{"compound": "rhombohedral SrAu2Sn intermetallic", "space_group": "R-3m, no. 166", "method": "HSE06", "frequency of the lowest Γ-point optical mode (negative values denote imaginary frequencies) [1/cm]": 49.05}
{"compound": "trigonal silver phosphate", "space_group": "P-3m1, no. 164", "system": "under uniaxial strain of +1% in the [11-20] direction", "method": "HSE06", "frequency of the lowest Γ-point optical mode (negative values denote imaginary frequencies) [1/cm]": 24.69}
{"compound": "AuZn", "space_group": "Pnma", "method": "MACE-MPA-0 (machine-learned potential)", "frequency of the lowest Γ-point optical mode (negative values denote imaginary frequencies) [1/cm]": 40.50}
{"compound": "trigonal Ni2CuIn3 intermetallic", "space_group": "P-3m1, no. 164", "method": "HSE06", "frequency of the lowest Γ-point optical mode (negative values denote imaginary frequencies) [1/cm]": 73.32}